orthorhombic (NO2)8BiSb7F48 [Immm, orthorhombic] | optB86b-vdW | ρ 3.51 g/cm³ | ΔE vs. competing phases 0 meV atom⁻¹